Simulation summary

[LDA (VWN)] orthorhombic ordered Nb2Te0.5Se0.5 [#74] (remark: doubtful: it includes the strain energy of another functional's geometry): ΔH_mix relative to Nb2Se (P4/nmm) and Nb2Te (P4/nmm) = -1.491 meV atom⁻¹